Within DFT (r2SCAN), Ir2PdSn4 in R-3m is found to have an electrons per atom (filled shells, Sn 5p) of 2.5 and a band centre from the Fermi level (filled shells, Sn 5p) of -3.64 eV.
Within DFT (r2SCAN), Y13Sc3 in Amm2 is found to have an electrons per atom (filled shells, Y 4d) of 2.1, a band centre from the Fermi level (filled shells, Y 4d) of -0.99 eV, an electrons per atom (filled shells, Sc 3d) of 1.7 and a band centre from the Fermi level (filled shells, Sc 3d) of -0.81 eV.
Within DFT (r2SCAN), InNb₄Ta in C2/m is found to have an electrons per atom (filled shells, Ta 5d) of 3.9, a band centre from the Fermi level (filled shells, Ta 5d) of -1.80 eV, an electrons per atom (filled shells, Nb 4d) of 4.2, a band centre from the Fermi level (filled shells, Nb 4d) of -1.81 eV, an electrons per atom (filled shells, In 5s) of 1.0 and a band centre from the Fermi level (filled shells, In 5s) of -6.47 eV.
CH7N9 in P21/c was studied in r²SCAN+rVV10, where its electrons per atom (filled shells, C 2p) equals 1.8, its band centre from the valence band top (filled shells, C 2p) equals -6.00 eV, its electrons per atom (filled shells, H 1s) equals 0.5, its band centre from the valence band top (filled shells, H 1s) equals -7.17 eV, its electrons per atom (filled shells, N 2p) equals 3.6 and its band centre from the valence band top (filled shells, N 2p) equals -4.31 eV.